DFT results

crystal  symmetry  case  functional  remark  result
TaSi2  P3_112, #151  -  TPSS  -  density of states within about 0.4 eV of the Fermi energy 0.300 states/eV per atom
ScFe5Ga7  Cm  neutral Fe vacancy (next to 4 Fe and 6 Ga), 26-atom cell  r2SCAN meta-GGA  -  density of states within about 0.4 eV of the Fermi energy 0.436 states/eV per atom; spin polarization near the Fermi level -21.80 %; total spin moment per cell 20.8 Bohr magnetons; maximum atom-resolved spin moment 2.704 Bohr magnetons
MgYCu4  F-43m, #216  -  LAK  -  density of states within about 0.4 eV of the Fermi energy 0.428 states/eV per atom
TiTaCo3Cu  R3m, #160  Sc incorporated on the Ti sublattice (Sc_Ti), 1 in 4  HSE06 hybrid DFT  -  density of states within about 0.4 eV of the Fermi energy 0.673 states/eV per atom
La2IrIn8  P4/mmm, #123  -  HSE12  -  density of states within about 0.4 eV of the Fermi energy 0.316 states/eV per atom
Ba2MgGa7  P-4m2, #115  La incorporated on the Ba sublattice (La_Ba), 25% La  TM  doubtful  density of states within about 0.4 eV of the Fermi energy 0.322 states/eV per atom
PdAu2Ag5  Pbam, #55  -  r2SCAN+SOC  -  density of states within about 0.4 eV of the Fermi energy 0.280 states/eV per atom
Ba2Mg4InGa3  P-4m2, #115  Zn incorporated on the In sublattice (Zn_In), 1 in 4  r2SCAN+SOC  -  density of states within about 0.4 eV of the Fermi energy 0.598 states/eV per atom